{"formula": "Cu3 O4 Rb1", "sg": "P4/mmm", "xc": "HSE06", "calculated band gap [eV]": 2.3}
{"formula": "AuAlS2", "sg": "P3m1", "xc": "HSE06", "volume [Å³/atom]": 18}
{"formula": "Co1 Sb1 Si1", "sg": "Pmn21", "xc": "r2SCAN", "calculated band gap [eV]": 0.0}
{"formula": "Cs1 Fe1 Nb1 O4", "sg": "I-4", "xc": "PBE", "magnetic moment [μB/atom]": 0.6}
{"formula": "Mn2 O8 V5", "sg": "C2/m", "xc": "r2SCAN+U", "magnetic moment [μB/atom]": 0.2}
{"formula": "As2 Cr4 Mn3 Te6", "sg": "R-3m", "xc": "r2SCAN+rVV10", "largest atomic moment [μB]": 4.29, "magnetisation [T]": 0.93, "size of the spin polarisation at Fermi level [%]": 99, "lead of parallel spins over the best other order [meV per magnetic atom]": 26}
{"formula": "B4 Mo1 U1", "sg": "Cmmm", "xc": "r2SCAN", "density [g/cm³]": 9.88, "states at Fermi level [per eV per atom]": 0.39}
{"formula": "Hf2 Os1 Te2", "sg": "R-3m", "xc": "r2SCAN", "formation energy [eV/atom]": -0.4}
{"formula": "C6 Cl15 N3", "sg": "R3m", "xc": "r2SCAN+D4", "volume [Å³/atom]": 26}
{"formula": "F6 K1 Ti2", "sg": "P4/nmm", "xc": "r2SCAN+U", "calculated band gap [eV]": 0.8}
{"formula": "Fe5 Sb4", "sg": "P63/mmc", "xc": "r2SCAN", "calculated band gap [eV]": 0.0}
{"formula": "KNi2O4", "sg": "Pmmn", "case": "element: Ni", "xc": "PET-OMat, harmonic (on a structure that the potential relaxed and DFT didn't)", "highest phonon at Γ without the LO shift by a learned potential [cm⁻¹]": 643, "lowest phonon among the waves that double the cell (negative if imaginary) by a learned potential [cm⁻¹]": -30, "top of the phonon spectrum by a learned potential [cm⁻¹]": 643}